Simulation summary

α-cristobalite SiO2(101) with a single-silanol density of 4.9 nm⁻², band of the antisymmetric Si-O stretch of O bonded to two Si (one mode per cell) at the reacting site before the step O-SiMe3* + AlMe2(OiPr) → O-AlMe(OiPr)* + SiMe4 (earlier: SiMe3(NMe2) binds at O-H and loses NMe2 as HNMe2), 1.6 nm² per periodic cell
functional: PBEsol
remark: such values missed their lab check in r2SCAN+rVV10
harmonic wavenumber: 1056 cm-1